First-principles data

tetragonal α-cristobalite SiO2(101) with single silanols (4.9 per square nanometre) and 4.9 added HCl per square nanometre, one impact of a neutral 50 eV Ar atom, incidence along the normal, b = 1.42 Å to Cl at height 2.3 Å above the top and b = 0.07 Å to H at height 0.8 Å above the top, aimed 0.1 Å from the highest Si atom, slab at 0 K by r2SCAN+rVV10 on r2SCAN geometries (remark: not checked against measurements; a longer run might end differently; one trajectory, not a mean) -> ΔE_lasting = E(relaxed slab with Ar) + E(whatever left it, at rest) − E(untouched slab) − E(free Ar) 5.26 eV
hydroxylated monoclinic HfO2(-111), with 2.3 terminal OH and 2.3 bridging OH per nm², after adding 3.1 HF per nm², one impact of a neutral 25 eV Ar atom, incident along the normal, aimed at a point 0.1 Å from the highest Hf atom, on a line that passes 0.69 Å from F 0.3 Å above the top and 0.10 Å from Hf 1.6 Å below the top, slab at 0 K by RPBE on r2SCAN geometries (remark: not checked against measurements; one trajectory, not a mean) -> energy of the relaxed post-impact slab and all outgoing species at rest, relative to the initial slab plus the isolated projectile 2.09 eV
bare Cu(111), one impact of a neutral 5 eV O atom, incident along the normal, on a line that passes 0.71 Å from Cu at the top and 1.90 Å from Cu at the top, slab at 0 K by r2SCAN+rVV10 on r2SCAN geometries (remark: not checked against measurements; one trajectory, not a mean) -> ΔE_lasting = E(relaxed slab with O) + E(whatever left it, at rest) − E(untouched slab) − E(free O) -4.45 eV
GaN(0001), with three Cl for every four top Ga atoms, one impact of a neutral 35 eV Ar atom, incident along the normal, on a line that passes 1.42 Å from Cl 1.8 Å above the top and 0.16 Å from Ga 0.1 Å below the top, slab at 0 K by RPBE on r2SCAN geometries (remark: not checked against measurements; one trajectory, not a mean) -> energy of the relaxed post-impact slab and all outgoing species at rest, relative to the initial slab plus the isolated projectile 2.56 eV
pristine Si(100) in the p(2×2) asymmetric-dimer structure, one impact of a neutral 50 eV Ar atom, incident at 55° from the normal, on a line that passes 1.52 Å from Si 0.7 Å below the top and 1.34 Å from Si 1.4 Å below the top, slab at 0 K by r2SCAN meta-GGA (remark: not checked against measurements; not converged with the k-mesh; one trajectory, not a mean) -> energy of the relaxed post-impact slab and all outgoing species at rest, relative to the initial slab plus the isolated projectile 6.57 eV
bare amorphous InGaZnO4, one impact of a neutral 25 eV Cl atom, normal incidence, impact line 0.86 Å from an O atom 2.0 Å below the top and 1.02 Å from a Zn atom 2.0 Å below the top, slab at 0 K by r2SCAN meta-GGA (remark: not checked against measurements; one trajectory, not a mean; a learned potential made the glass) -> ΔE_lasting = E(relaxed slab with Cl) + E(whatever left it, at rest) − E(untouched slab) − E(free Cl) 2.72 eV